Simulation summary

According to optB88-vdW//rev-vdW-DF2, the reaction Ru(C6H6)* + O* → Ru* + cyclo[CH(O)CHCHCHCHCH]* on Ru(0001) (remark: the same calculation in rev-vdW-DF2 missed its lab check; the saddle is only one stage's, and another may be higher; the barrier may be too low, as DFT didn't follow the whole path; DFT didn't follow the whole path) has a ΔE‡ from the separately adsorbed reactants of 2.44 eV.